First-principles data

1. Pt12AuSb3 in P4/mmm, tetragonal: DFT-r2SCAN real part of the dielectric function at 633 nm 6.3, imaginary permittivity ε″ at 633 nm 32
2. ZnIn5Se8 in F-43m, cubic: r2SCAN+rVV10 real part of the dielectric function at 633 nm 7.8, imaginary permittivity ε″ at 633 nm 0.52
3. PdPtZn2 in Fm-3m, cubic: DFT-r2SCAN real part of the dielectric function at 633 nm -5.9, imaginary permittivity ε″ at 633 nm 10
4. SrMgRh2Ge2 in P4mm: DFT-r2SCAN real part of the dielectric function at 633 nm 2.4, imaginary permittivity ε″ at 633 nm 16
5. Y2MgGe2 in P4/mbm: DFT-r2SCAN real part of the dielectric function at 633 nm 13, imaginary permittivity ε″ at 633 nm 18
6. ZrIr4Zn2Ge in P4/mmm, tetragonal: DFT-r2SCAN real part of the dielectric function at 633 nm 4.6, imaginary permittivity ε″ at 633 nm 18
7. VWRh6 in P4/mmm, tetragonal: DFT-r2SCAN real part of the dielectric function at 633 nm 2.7, imaginary permittivity ε″ at 633 nm 59
8. CaWB4 in Pbam, orthorhombic: DFT-r2SCAN real part of the dielectric function at 633 nm 13, imaginary permittivity ε″ at 633 nm 16
9. RhPtZnIn in Pmmm, orthorhombic: DFT-r2SCAN real part of the dielectric function at 633 nm -3.7, imaginary permittivity ε″ at 633 nm 17
10. TiW7 in R-3m, rhombohedral: DFT-r2SCAN real part of the dielectric function at 633 nm -2.6, imaginary permittivity ε″ at 633 nm 25
11. Sr2Pd6BiSb in C2/m, monoclinic: DFT-r2SCAN real part of the dielectric function at 633 nm -1.6, imaginary permittivity ε″ at 633 nm 16
12. BaCu2Zn5 in Immm, orthorhombic: DFT-r2SCAN real part of the dielectric function at 633 nm -18, imaginary permittivity ε″ at 633 nm 16
13. Pt2AuZn3 in P4/mmm, tetragonal: DFT-r2SCAN real part of the dielectric function at 633 nm -11, imaginary permittivity ε″ at 633 nm 9.6
14. In3GaSn in P21/m, monoclinic: DFT-r2SCAN real part of the dielectric function at 633 nm -42, imaginary permittivity ε″ at 633 nm 25
15. ScNi3C in Pm-3m, cubic: DFT-r2SCAN real part of the dielectric function at 633 nm 5.8, imaginary permittivity ε″ at 633 nm 13
16. Sr2CaAu6 in P6/mmm: DFT-r2SCAN real part of the dielectric function at 633 nm -4.3, imaginary permittivity ε″ at 633 nm 12
17. Sc6Os7Al16 in Fm-3m, cubic: DFT-r2SCAN real part of the dielectric function at 633 nm -1.3, imaginary permittivity ε″ at 633 nm 16
18. ScAg2Au8 in C2/m, monoclinic: DFT-r2SCAN real part of the dielectric function at 633 nm -14, imaginary permittivity ε″ at 633 nm 16
19. Mg2Ir5AlB2 in P4/mbm, tetragonal: DFT-r2SCAN real part of the dielectric function at 633 nm 3.3, imaginary permittivity ε″ at 633 nm 14
20. ScGa3Al2 in Cmmm, orthorhombic: DFT-r2SCAN real part of the dielectric function at 633 nm -16, imaginary permittivity ε″ at 633 nm 42
21. ordered W0.5Mo0.5 in P4/nmm, tetragonal: DFT-r2SCAN real part of the dielectric function at 633 nm 2.9, imaginary permittivity ε″ at 633 nm 31
22. Mg6NiCu5 in Immm, orthorhombic: DFT-r2SCAN real part of the dielectric function at 633 nm -16, imaginary permittivity ε″ at 633 nm 21
23. In8Ga2Bi in C2/m, monoclinic: DFT-r2SCAN real part of the dielectric function at 633 nm -37, imaginary permittivity ε″ at 633 nm 22
24. La3Pt2AgIn3 in P-62m, hexagonal: DFT-r2SCAN real part of the dielectric function at 633 nm -5.3, imaginary permittivity ε″ at 633 nm 15
25. SrAg6Zn2 in P4/mmm, tetragonal: DFT-r2SCAN real part of the dielectric function at 633 nm -19, imaginary permittivity ε″ at 633 nm 8.1
26. Hf3Cu2Zn4 in C2/m, monoclinic: DFT-r2SCAN real part of the dielectric function at 633 nm -4.9, imaginary permittivity ε″ at 633 nm 16
27. La2PdAl3 in R-3m, rhombohedral: DFT-r2SCAN real part of the dielectric function at 633 nm -6.6, imaginary permittivity ε″ at 633 nm 24
28. La6RuRh in R-3, rhombohedral: DFT-r2SCAN real part of the dielectric function at 633 nm -4.7, imaginary permittivity ε″ at 633 nm 19
29. Pd6AuBi in P4/mmm, tetragonal: DFT-r2SCAN real part of the dielectric function at 633 nm -8.8, imaginary permittivity ε″ at 633 nm 23
30. Nb4NiInC2 in P-6m2: DFT-r2SCAN real part of the dielectric function at 633 nm 5.0, imaginary permittivity ε″ at 633 nm 23
31. MgZrCo2 in P4/mmm, tetragonal: DFT-r2SCAN real part of the dielectric function at 633 nm 1.8, imaginary permittivity ε″ at 633 nm 29
32. Ru2GaSn in P4/mmm: DFT-r2SCAN real part of the dielectric function at 633 nm 9.2, imaginary permittivity ε″ at 633 nm 13